First-principles data

When lone rhenium atom on a free-standing one-layer 1T-ZrS2 membrane with one missing S atom in the top face (adsorbed state for incidence from below) is calculated with r²SCAN+rVV10 (remark: the spin state depends on the k-mesh), the site-projected moment of Re (Hirshfeld scheme) is 1.27 μ_B and the N↑ − N↓ is 3 μ_B.